Calculated properties

Task: estimate the AM05 result for In-site Ge in Y6PtIn2 in P-62m (1 out of 6) (remark: doubtful: it includes the strain energy of another functional's geometry).
Answer: substitution energy -0.79 eV

Task: estimate the r²SCAN result for Ru-site Fe in Ta2W2Ru in I4/mmm (1 out of 5).
Answer: substitution energy 0.49 eV

Task: estimate the HSE result for Te-site Se (site 1 of 3) in W3MoS5Te3 in P3m1 (1 out of 9) (remark: doubtful: it includes the strain energy of another functional's geometry).
Answer: substitution energy -0.93 eV

Q: What does PET-OMat-S (machine-learned potential) give for Ni-site Fe (site 2 of 7) in PdNi7Ge4 in Pm (1 out of 14)?
A: The substitution energy is 0.58 eV.

Task: estimate the r2SCAN+SOC result for Ca-site Cd in Ca3TlN in Pm-3m (1 out of 24) (remark: doubtful: it includes the strain energy of another functional's geometry).
Answer: substitution energy 1.49 eV

Task: estimate the r²SCAN result for Re substituting for Ir in NbIr in P4/mmm (1 in 16).
Answer: substitution energy 1.68 eV

Q: What does GGA-PBEsol give for Se-site Sb in ZnIr2Se4 in I41/amd (1 out of 16)?
A: The substitution energy is 1.09 eV.

Q: What does r²SCAN give for Sn substituting for Al in Ru2CoCu4Al in R3m (1 in 4)?
A: The substitution energy is 1.20 eV.

Q: What does r2SCAN+D3(BJ) give for Cl on a lattice site in orthorhombic black phosphorus (1 out of 24)?
A: The substitution energy is 1.96 eV.

Q: What does PET-MAD-S 1.6+D3(BJ) (machine-learned potential) give for Cu-site Ag in copper indium telluride in I-42d (1 out of 8)?
A: The substitution energy is 0.05 eV.

Task: estimate the r²SCAN result for Ge-site Ga (5-fold site) in Ca2Ir4ZnGe3 in C222 (1 out of 9).
Answer: substitution energy 0.21 eV

Q: What does HSE give for Au-site Cu in Ti3Co2Au3 in P-62m (1 out of 9)?
A: The substitution energy is 0.38 eV.

Task: estimate the LDA result for Ir-site Au in Hf3Ir2CuAl3 in P31m (1 out of 6) (remark: doubtful: it includes the strain energy of another functional's geometry).
Answer: substitution energy 0.90 eV

Q: What does HSE give for Si-site Fe in monoclinic lanthanum oxyorthosilicate (1 out of 4)?
A: The substitution energy is 5.81 eV.

Q: What does r2SCAN+D3(BJ) give for Br-site Te in HfCl2Br2 in P2/c (1 out of 12)?
A: The substitution energy is 2.85 eV.

Task: estimate the SOGGA11 result for F substituting for O (next to 4 V) in V2Si2O7 in Fd-3m (1 in 28) (remark: doubtful: it includes the strain energy of another functional's geometry).
Answer: substitution energy 1.28 eV

Task: estimate the LDA result for As-site Pb in arsenic(III) oxide in C2 (1 out of 12) (remark: doubtful: it includes the strain energy of another functional's geometry).
Answer: substitution energy 1.51 eV

Q: What does r²SCAN give for Hf substituting for Zr in ZrTiPd in P4/nmm (1 in 8)?
A: The substitution energy is -0.06 eV.

Task: estimate the HSE result for Ga-site Zn in Y2GaSi2 in P4/mbm (1 out of 6).
Answer: substitution energy -0.03 eV

Task: estimate the r2SCAN+rVV10 result for Fe substituting for Pd in TiPd2 in I4/mmm (1 in 18).
Answer: substitution energy 1.26 eV

Q: What does SevenNet-l3i5 (machine-learned potential) give for Al-site Cd (6-fold site) in Bi2Al4O9 in Pbam (1 out of 8)?
A: The substitution energy is 7.00 eV.

Q: What does GGA-PBEsol give for Zn-site Cd in Mg3Zn2 in C2/m (1 out of 12)?
A: The substitution energy is 0.05 eV.

Q: What does rMS-RPBEl give for Sn-site As (next to 3 Ge and 1 Si) in Sn2Ge7Si7 in Pm (1 out of 4) (remark: doubtful: it includes the strain energy of another functional's geometry)?
A: The substitution energy is 0.09 eV.

Q: What does r2SCAN+SOC give for Zn-site Al in Pd9CuZn2 in P4/mmm (1 out of 8) (remark: doubtful: it includes the strain energy of another functional's geometry)?
A: The substitution energy is -1.13 eV.

Task: estimate the r2SCAN+SOC result for Ti substituting for In in L12 Pt3In in Pm-3m (1 in 8) (remark: doubtful).
Answer: substitution energy -2.39 eV

Q: What does r²SCAN give for S-site Te (4-fold site) in RuCo8S8 in I4/mmm (1 out of 16)?
A: The substitution energy is 1.60 eV.

Q: What does MACE-MPA-0 (machine-learned potential) give for Ni-site Cu in Nb3Ni in Pm-3n (1 out of 8)?
A: The substitution energy is 0.56 eV.

Q: What does HSE give for P-site Sb in copper selenophosphate in I-42m (1 out of 5) (remark: doubtful: it includes the strain energy of another functional's geometry)?
A: The substitution energy is -0.02 eV.

Q: What does optPBE-vdW give for Zn substituting for Al (12-fold site) in ScMn4Al8 in C2/m (1 in 16)?
A: The substitution energy is 0.68 eV.

Q: What does MS0 give for Zr-site Ti in ZrPd3Ge2 in Pmc21 (1 out of 4) (remark: doubtful: it includes the strain energy of another functional's geometry)?
A: The substitution energy is 0.57 eV.

Task: estimate the r²SCAN result for Al-site Zn (site 2 of 3) in La2Ir3CuAl4 in C222 (1 out of 12).
Answer: substitution energy 0.88 eV

Task: estimate the SevenNet-l3i5 (machine-learned potential) result for vanadium-site Cr in L12 VRh3 (1 out of 8).
Answer: substitution energy 0.93 eV